DFT results

r²SCAN+rVV10 gives the 121Sb Mössbauer spectrum of tetragonal La5SbS4 (I4/mmm) a Sb Mössbauer isomer shift with respect to InSb of 0.87 mm/s, a Sb quadrupole coupling constant of -1.95 mm/s, an electric field gradient Vzz at Sb of 4.45 ×10²¹ V/m² and an EFG asymmetry parameter η at the Sb site of 0.00.
r²SCAN predicts that the 121Sb Mössbauer spectrum of monoclinic Li3Hg2SbO6 (C2/m) has a Sb Mössbauer isomer shift with respect to InSb of 7.34 mm/s, a Sb quadrupole coupling constant of -1.32 mm/s, an electric field gradient Vzz at Sb of 3.01 ×10²¹ V/m² and an EFG asymmetry parameter η at the Sb site of 0.40.
r²SCAN+rVV10 predicts that the 121Sb Mössbauer spectrum of monoclinic CdBiSb (C2/m) has a Sb Mössbauer isomer shift with respect to InSb of -1.97 mm/s, a Sb quadrupole coupling constant of -1.42 mm/s, an electric field gradient Vzz at Sb of 3.24 ×10²¹ V/m² and an EFG asymmetry parameter η at the Sb site of 0.95.
r²SCAN gives the 121Sb Mössbauer spectrum of orthorhombic ScTi2Sb (Cmcm) a Sb Mössbauer isomer shift with respect to InSb of 2.08 mm/s, a Sb quadrupole coupling constant of -1.67 mm/s, an electric field gradient Vzz at Sb of 3.80 ×10²¹ V/m² and an EFG asymmetry parameter η at the Sb site of 0.03.
r²SCAN predicts that the 121Sb Mössbauer spectrum of monoclinic Dy3SbO3 (C2/m) has a Sb Mössbauer isomer shift with respect to InSb of 1.46 mm/s, a Sb quadrupole coupling constant of -1.68 mm/s, an electric field gradient Vzz at Sb of 3.83 ×10²¹ V/m² and an EFG asymmetry parameter η at the Sb site of 0.33.
r²SCAN predicts that the 121Sb Mössbauer spectrum of Zn3Ni4Sb2O12 (C2/c) has a Sb Mössbauer isomer shift with respect to InSb of 7.01 mm/s, a Sb quadrupole coupling constant of 2.90 mm/s, an electric field gradient Vzz at Sb of -6.61 ×10²¹ V/m² and an EFG asymmetry parameter η at the Sb site of 0.24.
r²SCAN predicts that the 121Sb Mössbauer spectrum of cubic Ra2EuSbO6 (Fm-3m) has a Sb Mössbauer isomer shift with respect to InSb of 8.02 mm/s, a Sb quadrupole coupling constant of 0.02 mm/s, an electric field gradient Vzz at Sb of -0.051 ×10²¹ V/m² and an EFG asymmetry parameter η at the Sb site of 0.00.
r²SCAN+rVV10 predicts that the 121Sb Mössbauer spectrum of orthorhombic Na3SrEu2BiSb2 (Amm2) has a Sb Mössbauer isomer shift with respect to InSb of 1.49 mm/s, a Sb quadrupole coupling constant of -0.35 mm/s, an electric field gradient Vzz at Sb of 0.80 ×10²¹ V/m² and an EFG asymmetry parameter η at the Sb site of 0.03.